formula  space group  system  functional  remark  result
orthorhombic Ge11Sn  Pmm2  neutral Sn antisite on the Ge site (SnGe) (site 5 of 7), calculated in a cell of 24 atoms  mBEEF  -  near-Fermi-level density of states (DOS, window half-width ≈ 0.4 eV) 0.027 states/eV per atom
trigonal S2Se2SnTa  P-3m1  -  OFR2  -  near-Fermi-level density of states (DOS, window half-width ≈ 0.4 eV) 0.300 states/eV per atom
tetragonal Ir2PtZr  P4/mmm  neutral Pt antisite on the Ir site (PtIr), calculated in a cell of 32 atoms  r²SCAN+rVV10+SOC  -  near-Fermi-level density of states (DOS, window half-width ≈ 0.4 eV) 0.494 states/eV per atom
La4Pt3Cu  Pmm2  -  HSE  -  near-Fermi-level density of states (DOS, window half-width ≈ 0.4 eV) 0.679 states/eV per atom
cubic Pd12W  Im-3  Zn on the Pd site (ZnPd), substituted fraction x = 1/24  GGA-PBEsol  -  near-Fermi-level density of states (DOS, window half-width ≈ 0.4 eV) 0.965 states/eV per atom
hexagonal N4NbTiZr2  P-6m2  neutral N vacancy defect (VN) (7-fold site), calculated in a cell of 72 atoms  HSE  -  near-Fermi-level density of states (DOS, window half-width ≈ 0.4 eV) 0.278 states/eV per atom
hexagonal AlC3Ta4  P63/mmc  Ru on the Ta site (RuTa) (6-fold site), x_Ru = 12.5%  WC  -  near-Fermi-level density of states (DOS, window half-width ≈ 0.4 eV) 0.358 states/eV per atom
monoclinic Ge2Pd4Si2Zr3  C2/m  -  mBEEF  -  near-Fermi-level density of states (DOS, window half-width ≈ 0.4 eV) 0.339 states/eV per atom
trigonal Mo2N6TaW3  P3m1  neutral N vacancy defect (VN) (site 3 of 6), calculated in a cell of 48 atoms  HSE  -  near-Fermi-level density of states (DOS, window half-width ≈ 0.4 eV) 0.501 states/eV per atom
eta-Cu3OTi3  -  Sb on the Cu site (SbCu) (6-fold site), substituted fraction x = 1/12  SG4  -  near-Fermi-level density of states (DOS, window half-width ≈ 0.4 eV) 0.883 states/eV per atom
rhombohedral bismuth  -  substitutional Be dopant (BeBi), substituted fraction x = 1/32  HSE  -  near-Fermi-level density of states (DOS, window half-width ≈ 0.4 eV) 0.196 states/eV per atom
rhombohedral C2MoSi  R3m  -  GGA-PBEsol  doubtful: the average over energy may be far from the value at the Fermi level itself, and can even change the other way  near-Fermi-level density of states (DOS, window half-width ≈ 0.4 eV) 0.482 states/eV per atom
tetragonal Pt3V2  I4/mmm  Pd on the Pt site (Pd_{Pt}) (next to 8 Pt and 4 V), substituted fraction x = 1/15  HSE  -  near-Fermi-level density of states (DOS, window half-width ≈ 0.4 eV) 0.512 states/eV per atom
monoclinic BiMg6Sn5  C2/m  Zn on the Sn site (ZnSn) (site 3 of 3), substituted fraction x = 1/10  r²SCAN+SOC  -  near-Fermi-level density of states (DOS, window half-width ≈ 0.4 eV) 0.361 states/eV per atom
monoclinic B3CoFeNi  Pm  neutral Co vacancy defect (VCo) (site 1 of 2), calculated in a cell of 48 atoms  r²SCAN  doubtful  near-Fermi-level density of states (DOS, window half-width ≈ 0.4 eV) 0.408 states/eV per atom; spin polarisation of the electronic states near the Fermi level -5.47 %; cell spin magnetic moment 10.17 μB; largest local magnetic moment (spin contribution) 1.871 μB
rhombohedral CuNiSrZn  R3m  Co on the Ni site (CoNi), substituted fraction x = 1/8  r²SCAN+rVV10  -  near-Fermi-level density of states (DOS, window half-width ≈ 0.4 eV) 0.522 states/eV per atom